Computed values

Calculations on orthorhombic Ca1 F4 Tl2 [#61] with r2SCAN+rVV10 yield a magnetization M of 0.00 μB per atom.

Calculations on monoclinic As4 Mn1 [#14] with r2SCAN+rVV10 yield a magnetization M of 0.00 μB per atom.